Computed values

When Al3As2InSb2 (space group P-4m2) is calculated with r2SCAN, the orientationally averaged effective hole mass (harmonic average) is 0.188 mₑ.

When β-cristobalite silica (space group I-42d) (at 2 GPa) is calculated with r2SCAN (remark: doubtful), the orientationally averaged effective hole mass (harmonic average) is 5.582 mₑ.

We ran LDA+SOC on AlGaP2 (space group P-4m2) (+2% biaxial strain in the (001) plane, other dimensions held) and found that its orientationally averaged effective hole mass (harmonic average) is 0.275 mₑ.

When hexagonal diamond silicon (space group P6_3/mmc) (at 4 GPa) is calculated with PBEsol (remark: doubtful: the gap is so narrow that the bands may be inverted), the orientationally averaged effective hole mass (harmonic average) is 0.272 mₑ. In experiments on Si (phase not stated) at ambient pressure, the hole mass is 0.56 m_e (4.2 K).